Computed values

SiGe5N8 (Pm) was studied in revPBE+D3(BJ), where its Si3N4–Ge3N4 mixing energy (P63/m endmembers as reference) equals 11.56 meV/atom. Within PBEsol+D3, ordered Si2.5Ge0.5N4 (Pm, No. 6) (remark: doubtful: it includes the strain energy of another functional's geometry) is found to have a Si3N4–Ge3N4 mixing energy (P63/m endmembers as reference) of 12.39 meV/atom. Si3Ge3N8 (Pm) was studied in r2SCAN meta-GGA (remark: doubtful: it includes the strain energy of another functional's geometry), where its Si3N4–Ge3N4 mixing energy (P63/m endmembers as reference) equals 17.80 meV/atom.